Simulation summary

Compound	Space group	System	Theory	Remark	Result
surface reaction SiHCl3(ads) → SiCl3(ads) + H(ads) on Ni/Si-terminated NiSi(111) initially covered with PF3 at 2.6 per nm²	-	supercell area of 1.16 nm²	rev-vdW-DF2	this method missed its lab check on clean surfaces' barriers	ETS − EIS, with the adsorbed reactant as initial state 0.81 eV; transition-state energy referenced to the vapour-phase reactant 0.45 eV; ETS(covered) − ETS(clean), both relative to the gas phase 0.55 eV
the reaction Rh(EtCp)(chd)* → Rh(EtCp)* + chd* on Rh(111) precovered with 7.6 O per nm²	-	1.57 nm² cell, chd: 1,3-cyclohexadiene	rev-vdW-DF2	the layer has a lower arrangement that the search missed; counts from the reactant's rearranged layer; the top may be too high, as its layer is in a higher form than the reactant's; the search may have missed a lower arrangement of the layer; DFT didn't follow the whole path	d(Rh–C) at the transition state for the bond being cleaved 2.90 Å; imaginary frequency of the transition state (magnitude, rigid slab) 64 cm-1; total net Bader charge of the adsorbed species in the TS geometry 1.08 e; ΔE_ZPE‡ for the forward reaction 0.01 eV
amorphous 3:2:1 indium-gallium-zinc oxide	-	O atom (bonded to 4 In at 2.09 to 2.40 Å), defect-free, melt-quenched sample 7	HSE06 on r²SCAN geometries	such values missed their lab check; a learned potential made the glass	C_Q (e²qQ/h) of ¹⁷O -2.29 MHz
Ta at the Σ7 (321)[-111] symmetric tilt grain boundary in fcc Ir	-	substituting for Ir 2.0 Å from the boundary plane, one solute atom per 0.83 nm²	r²SCAN	this method missed its lab check	impurity segregation energy with respect to the substitutional position in bulk Ir (negative = attractive) -0.16 eV
amorphous Al2O3 on an amorphous InGaZnO4 substrate	-	O atom (bonded to 3 Al at 1.77 to 1.95 Å; 2.9 Å from the defect's centre; 2.7 Å into the amorphous Al2O3 from the interface) at an O vacancy with added S (charge 0; 5.3 Å into the amorphous Al2O3 from the interface) in a stack	PBEsol ΔSCF on HSE06 geometries	atoms' shifts narrowly missed their lab check; one small model of the interface	ΔBE (O 1s, same atom, with defect minus without) -0.22 eV; initial-state contribution to the O 1s core-level shift relative to the same atom without the defect -0.03 eV; final-state term of ΔEB(O 1s) relative to the same atom in the defect-free model -0.19 eV
freestanding (201)-oriented antipolar Pbca Hf0.5Zr0.5O2 thin film with a thickness of 12 cation layers	-	orientation given in the axes of a 10.0 × 5.2 × 5.1 Å cell, Hf planes alternating with Zr planes, both faces clean	r²SCAN+rVV10	not checked against measurements	mean Bader charge of the cations in cation layer 1, counted inward from the surface and averaged over the two faces 2.59 e; mean Bader charge of the cations in cation layer 2, counted inward from the surface and averaged over the two faces 2.66 e; mean Bader charge of the cations in cation layer 3, counted inward from the surface and averaged over the two faces 2.66 e; mean Bader charge of the cations in cation layer 4, counted inward from the surface and averaged over the two faces 2.67 e; mean Bader charge of the cations in cation layer 5, counted inward from the surface and averaged over the two faces 2.67 e; mean Bader charge of the cations in cation layer 6, counted inward from the surface and averaged over the two faces 2.67 e
reactant complex of the gas-phase protolysis Hf(N(CH3)2)4 + HCOOH → Hf(N(CH3)2)3(HCOO) + HN(CH3)2	-	spin singlet	PBE0-D3(BJ)//ωB97X-D3(BJ)	not checked against measurements	H_rel (298 K, separated reactants as zero) -46.6 kJ/mol
amorphous CaMgSi2O6	-	one H2 molecule, at one cell's bottleneck, in a ring of 1 Ca, 2 Mg, 2 Si and 5 O atoms, centred 1.73 Å from the nearest atom of the undisturbed glass, closest contact H to O 1.81 Å	rev-vdW-DF2 on r²SCAN+rVV10 geometries	not checked against measurements; a learned potential made the glass	gas permeation barrier, taken as the maximum insertion energy along the easiest path through the glass with respect to the free gas 1.45 eV; diffusion energy barrier ΔE_diff (top of the easiest pathway through the glass, with the lowest-energy site as zero) 1.38 eV
reaction Si2Cl6* → 2 SiCl3* on Ni-terminated δ-Ni2Si(100) (axes b < a < c) precovered with 3.8 CO per nm²	-	supercell area of 1.05 nm²	r²SCAN+rVV10//rev-vdW-DF2	the same calculation in rev-vdW-DF2 missed its lab check on clean surfaces' barriers; the layer rearranges into a higher form than its reference, and a lower one may exist; DFT didn't follow the whole path	ETS − EIS, with the adsorbed reactant as initial state 1.45 eV; transition-state energy referenced to the vapour-phase reactant 0.72 eV
wurtzite aluminum nitride	P6_3mc	iridium atom occupying an aluminum lattice site (Ir(Al)), charge -2, spin 1, about C3v symmetry, nucleus: Al with 4 N at 1.83 to 1.93 Å, 3.09 Å from the atom with the most spin, mean of 6 alike	DD-PBE0 on HSE06 geometries	the isotropic part lacks core polarization	isotropic ²⁷Al HFCC -2.57 MHz; ²⁷Al anisotropic hyperfine constant b (A∥ = a + 2b) 0.66 MHz
a single Ti adatom on monolayer 1T-ZrS2	-	-	HSE06+D3(BJ)//r²SCAN+rVV10	the same calculation in r2SCAN+rVV10 missed its lab check on metal adatoms; the program warned about an electronic state; may depend on the cell and k-mesh	ΔE_ads from the free atom (negative = exothermic) -4.454 eV
iridium dioxide	P4_2/mnm	vacancy-mediated migration of vanadium, replacing iridium, with an iridium-site vacancy as its partner	r²SCAN	-	QTAIM charge of V in the ground-state configuration 2.27 e; magnetic moment of the vanadium atom in the minimum-energy configuration 0 μ_B; defect-induced volume change upon relaxation, lowest-energy state -4.9 Å³; shortest V-O distance in the lowest-energy state 1.70 Å
silicon	Fd-3m	interstitial F at the 90° Shockley partial, Burgers vector 1/6⟨112⟩, line along ⟨110⟩, glide plane (111), core structure: glide set, with the single-period reconstruction, one defect per 15.4 Å of line	r²SCAN	this method missed its lab check; the clean core has a lower form, which was corrected for	Eb to the dislocation (Eb > 0 attractive), EF − E_VBM = 0.08 eV 0.83 eV; Eb to the dislocation (Eb > 0 attractive), EF − E_VBM = 0.59 eV 1.01 eV
regular O atom near the interface of Al2O3 on cation-terminated In0.5Ga0.5As(001)	-	1.5 Å into the amorphous Al2O3 from interface 2, the lower cation-terminated (001) face of In0.5Ga0.5As against Al2O3, total charge +1, reaction: H in a bond of the channel → H on the interface's O	r²SCAN + harmonic transition-state theory	one path at one site in one model; the bonds that change differ from those named; only H's modes are counted; no tunnelling; not checked against measurements	forward H/D kinetic isotope effect at 125 °C 2.1; forward H/D kinetic isotope effect at 400 °C 1.7
amorphous indium zinc oxide with an atomic In:Zn ratio of 1:3	-	Zn atom (bonded to 4 O; 2.50 Å from the defect) at interstitial H (charge +1; as a hydroxyl; nearest metals Zn at 2.2 Å, Zn at 2.5 Å, In at 2.7 Å, In at 2.8 Å and Zn at 2.8 Å)	r²SCAN	such values missed their lab check; a learned potential made the glass	electric quadrupole interaction constant C_Q(⁶⁷Zn) 19.4 MHz; electric field gradient asymmetry parameter 0.37
Sb diffusion in bulk hcp Ru	-	-	RPBE	the same calculation in r2SCAN missed its lab check	Sb_Ru–V_Ru pair migration barrier 2.37 eV